First-principles data

When 2H-TaS2 (+2.4% strain applied along the [1-100] axis) is calculated with r2SCAN+D3(BJ), the average Poisson strain is -0.481 %.

When SnSe (No. 194) (using the SnS cell parameters) is calculated with HSE, the theoretical energy band gap is 0.0 eV. Experiment gives unstrained SnSe (orthorhombic distorted rock salt) a band gap of 0.9 eV (300 K, indirect).